SiGe (space group Pnma) by GGA-PBE => lattice parameter along the a axis 6.530 angstrom, lattice constant b 3.946 angstrom, unit cell dimension c 6.845 angstrom
Sn<sub>2</sub>Ge<sub>3</sub>SiN<sub>8</sub> (space group Pm), neutral tin vacancy (site 2 of 2), 28-atom supercell by HSEsol => theoretical ε(lowest unoccupied) − ε(highest occupied) 0.904 eV, maximum site-projected spin moment 0.619 μ_B
NbWS3Se (space group P3m1), neutral H interstitial, 24-atom cell by LDA => density of states within about 0.4 eV of the Fermi energy 0.288 states/eV per atom
AlInS<sub>3</sub> (space group R3c) by GGA-PBEsol => CBM effective mass 0.14 mₑ